Crystal  Symmetry  Method  Reflectance at 450 nm [%]  Reflectance at 550 nm [%]  Reflectance at 633 nm [%]  Reflectance at 650 nm [%]
alpha-elemental gallium  -  r2SCAN meta-GGA  78  65  64  64
Ba2Ag3Zn4Ga  P-4m2  r2SCAN meta-GGA  66  71  71  72
HoAuAl  Pnma  r2SCAN meta-GGA  46  53  58  58
Cu6TiGeS8  F-43m  r2SCAN meta-GGA  36  28  29  30